First-principles data

stannite-type CuZn₂GaS₄, F on the S site (F(S))
functional: r²SCAN with HSE06 band edges
(+1/-1) transition level above the valence band: 1.72 eV
(+1/-1) transition level below the conduction band: 0.91 eV

(001) CoIn₂ surface (P1̄, No. 2), In-terminated, with CoIn₂ beneath
functional: DFT-r2SCAN
work function Φ: 4.0 eV

Ba₂AlSn₂ (C2/m, No. 12), neutral vacancy on the Sn sublattice (V(Sn)), under Sn-rich conditions, 4i site with fractional coordinates 0.35, 0, 0.36
functional: DFT-r2SCAN
formation energy of the unrelaxed defect: 1.65 eV

SiC, N migration by the vacancy mechanism, 4H, on C's site, paired with a vacancy of C, charge +2, unpaired electrons: 1
functional: RPA+ on r²SCAN's orbitals
remark: The program warned of lost_moment; this method missed its lab check
barrier height for (0 0 1) in-plane migration: 4.35 eV